Crystal; Space group; Case; Method; Result
hexagonal Ni2Ge; P63/mmc; -; r²SCAN+rVV10; DOS near EF (about ±0.4 eV) 0.541 states/eV per atom
cubic CaIrP; P213; -; hybrid DFT (HSE06); DOS near EF (about ±0.4 eV) 0.180 states/eV per atom
tetragonal TaRh; P4/nmm; Sn on the Ta site (Sn_Ta), on 1 of 16 sublattice sites; DFT (r2SCAN); DOS near EF (about ±0.4 eV) 0.817 states/eV per atom
TaVFe4; F-43m; neutral Ta-on-V antisite, 24-atom cell; DFT (r2SCAN); "DOS near EF (about ±0.4 eV) 0.744 states/eV per atom; near-EF spin polarization 30.49 %; total spin moment per cell 36.12 μB; largest local spin magnetic moment μ_spin 2.355 μB"
trigonal Sc3Cu4Sn2; P31m; neutral Sn on the Sc site (Sn_Sc), calculated in a cell of 27 atoms; HSEsol; DOS near EF (about ±0.4 eV) 0.394 states/eV per atom
orthorhombic ZrTa3C4; Pmmm; Hf on the Zr site (Hf_Zr), on 1 of 4 sublattice sites; hybrid DFT (HSE06); DOS near EF (about ±0.4 eV) 0.276 states/eV per atom
orthorhombic Ta4NbWP6; Imm2; neutral Nb on the Ta site (Nb_Ta) (site 2 of 4), calculated in a cell of 36 atoms; rev-vdW-DF2; DOS near EF (about ±0.4 eV) 0.243 states/eV per atom
tetragonal Ca2Pt7GaP3; I-4m2; neutral Pt-site vacancy (V_Pt) (site 3 of 4), calculated in a cell of 26 atoms; r²SCAN+D3(BJ)-ATM+SOC; DOS near EF (about ±0.4 eV) 0.339 states/eV per atom
trigonal In3Al3N2As4; P3m1; neutral In-site vacancy (V_In) (next to 3 N), calculated in a cell of 36 atoms; DFT (PBEsol); DOS near EF (about ±0.4 eV) 0.316 states/eV per atom
Ta2AlC MAX phase; -; -; r²SCAN+rVV10; DOS near EF (about ±0.4 eV) 0.297 states/eV per atom
YNi3Zn2; Cmmm; Ti substituting for Y, 1 in 6; DFT (PBEsol); DOS near EF (about ±0.4 eV) 0.675 states/eV per atom
rhombohedral Ta5W2; R-3m; neutral Ta on the W site (Ta_W), calculated in a cell of 28 atoms; DFT (r2SCAN); DOS near EF (about ±0.4 eV) 0.935 states/eV per atom